Calculated properties

crystal & space group & system & method & remark & result \\
\hline
GaEt3 adsorbed on 4H-SiC(0001), with one OH on each top Si atom & - & coverage 1.02 per nm², intact & HSE06-D3//r2SCAN+rVV10 & not checked against measurements; an idealized termination & ΔE$_{ads}$ (negative means binding) -0.76 eV \\
cubic SrTiO3 & Pm-3m & P on Ti's site & HSE06 & - & shortest P–O separation, defect charge +1 1.75 Å; magnitude of the P displacement from its lattice site for defect charge +1 0.00 Å \\
aluminum nitride (AlN) & - & C$_{\mathrm{Al}}$ defect, defects of charge +1 at 1×10²⁰ cm⁻³, no scattering by free electrons or holes, mean over crystal directions & HSE06 (partly with r2SCAN force constants) + T-matrix and Boltzmann transport & the same calculation in r2SCAN missed its lab check on dopants that give free carriers; the defect's scattering is probably a little low & phonon thermal conductivity at 200 K 428 W m⁻¹ K⁻¹; phonon thermal conductivity at 400 K 169 W m⁻¹ K⁻¹; phonon thermal conductivity at 600 K 108 W m⁻¹ K⁻¹ \\
a-InGaZnO$_4$ model prepared by cooling at 3 K/ps & - & O atom (bonded to 2 Ga and 1 Zn; 2.33 Å from the defect) at an O vacancy holding one H (charge +1; as H on metal; the missing O was bonded to 2 Ga and 1 Zn; nearest metals Ga at 1.8 Å, Ga at 2.0 Å, Zn at 2.7 Å, Zn at 2.9 Å and Zn at 3.2 Å) & r²SCAN & such values missed their lab check; a learned potential made the glass; the sign means little, as η is near 1 & ¹⁷O quadrupolar coupling constant C_Q 5.45 MHz; asymmetry parameter η of the electric field gradient tensor 0.96 \\
B-doped 4H-SiC (P6₃mc, 3.0×10²¹ cm⁻³, 6.25% of Si sites substituted) & - & periodic supercell, dopant charge state q = 0, h site next to 4 C, undoped r2SCAN cell parameters, site point group 3m, SOC not included & LAK on r2SCAN geometries & not checked against measurements; another form is close in energy, and other methods may prefer it & ΔE$_C$ on doping, lowest sublevel of the split edge 0.142 eV; fraction of conduction-band-edge spectral weight in the lowest of the split levels 70 %; dopant-induced shift of the second-lowest CBM sublevel 0.457 eV; spectral weight of the second-lowest sublevel of the split CBM 22 % \\
Co(CO)(NO) adsorbate on CoSi$_2$(111), Si-terminated & - & - & rev-vdW-DF2 & this method missed its lab check & ΔE$_f$ (vs. Co(s), CH$_4$(g), H$_2$O(g), NH$_3$(g), H$_2$(g)) 3.07 eV \\
zinc blende AlN with Ca on 33.3% of the cation sites and V on 16.7% of the cation sites & - & stress-free, one quasi-random Al24Ca16V8N48 cell & HSE06 on r2SCAN+rVV10 geometries & this method missed its lab check & calculated E$_{gap}$ (counting any defect levels) 1.25 eV \\
GaN (hexagonal, P63mc) with 2.78% S occupancy on the N site (1.2×10²¹ cm⁻³) & - & non-SOC calculation, ordered array of neutral impurities, host at its undoped r2SCAN lattice constants & r²SCAN & not checked against measurements & penetration of the Fermi level into the conduction band 1.316 eV \\